First-principles data

When a (0001)-oriented surface of hexagonal SnCu$_3$ (No. 194) (6.4 Å film) is calculated with DFT-r2SCAN, the mean distance to the nearest neighbour is 2.620 Å, the distance between the film's outermost nuclei is 4.798 Å and the shortest distance between two atoms is 2.573 Å.

We ran DFT-PBEsol on a (11$\bar{2}$0)-oriented surface of hexagonal CdAg (No. 187) (7.5 Å film) and found that its mean distance to the nearest neighbour is 2.831 Å, its distance between the film's outermost nuclei is 6.118 Å and its shortest distance between two atoms is 2.814 Å.

We ran DFT-r2SCAN on a (001)-oriented surface of monoclinic AlGaS$_3$ (No. 12) (6.8 Å film) and found that its mean distance to the nearest neighbour is 2.232 Å, its distance between the film's outermost nuclei is 5.569 Å and its shortest distance between two atoms is 2.206 Å.

When a sheet of 6R-TaSe$_2$ (3 layers) is calculated with PBE+D3(BJ), the mean distance to the nearest neighbour is 2.595 Å, the height between the outermost atoms is 15.65 Å and the mean spacing of the layers is 6.149 Å.

When the (11-20) surface of Pb3Cd2SeTe4 (R-3m) (4.4 Å film) is calculated with DFT-PBEsol, the mean distance to the nearest neighbour is 2.824 Å, the distance between the film's outermost nuclei is 2.587 Å and the shortest distance between two atoms is 2.794 Å.

When a (10$\bar{1}$0)-oriented surface of wurtzite ZnO (8.5 Å film) is calculated with DFT-PBE, the mean distance to the nearest neighbour is 1.925 Å, the distance between the film's outermost nuclei is 6.633 Å and the shortest distance between two atoms is 1.867 Å.

We ran DFT-PBEsol on a (010)-oriented surface of orthorhombic CdCaS$_2$O$_8$ (No. 38) (10.4 Å film) and found that its mean distance to the nearest neighbour is 1.621 Å, its distance between the film's outermost nuclei is 9.298 Å and its shortest distance between two atoms is 1.461 Å.

When a (100)-oriented surface of tetragonal Cu$_2$CaSi$_2$ (No. 139) (8.1 Å film) is calculated with DFT-PBE, the mean distance to the nearest neighbour is 2.494 Å, the distance between the film's outermost nuclei is 6.369 Å and the shortest distance between two atoms is 2.344 Å.